Calculated properties

compound & symmetry & case & functional & remark & radial distance R of the 2 nearest N atoms from Zn [Å] & Zn–N distance (3rd to 4th nearest N atoms) [Å] \\
\hline
β-Si₃N₄ & #176 & point defect Zn_{Si}, charge-neutral, N↑ − N↓ = 2 & GGA-PBEsol & its small supercell probably lowers the symmetry & 1.89 & 1.93 \\